1. hexagonal Ho3CuGeS7 (space group P63, no. 173): DFT (r2SCAN) formation enthalpy -1.67 eV/atom
2. Ra2LuSbO6 (space group Fm-3m): r2SCAN shifted to the HSE06 gap long-wavelength refractive index 1.97, high-frequency relative permittivity 3.90, n(589 nm) 2.00, Abbe number Vd 46, direct absorption edge (α = 1 μm⁻¹) 5.16 eV, calculated absorption onset relative to the band gap 0.16 eV
3. trigonal NaLiMgSe2 (space group P3m1, no. 156): DFT (r2SCAN) electric field gradient Vzz at Na 0.027 ×10²¹ V/m², (Vxx − Vyy)/Vzz at the Na site 0.00, magnitude of the Na quadrupole coupling constant 0.069 MHz, highest ν_NQR(Na) 0.035 MHz, electric field gradient Vzz at Li 0.142 ×10²¹ V/m², (Vxx − Vyy)/Vzz at the Li site 0.00
4. orthorhombic CaMg14Al (space group Amm2, no. 38): DFT (r2SCAN) electric field gradient Vzz at Ca 1.15 ×10²¹ V/m², (Vxx − Vyy)/Vzz at the Ca site 0.77, magnitude of the Ca quadrupole coupling constant 1.13 MHz, highest ν_NQR(Ca) 0.227 MHz, electric field gradient Vzz at Al -1.91 ×10²¹ V/m², (Vxx − Vyy)/Vzz at the Al site 0.00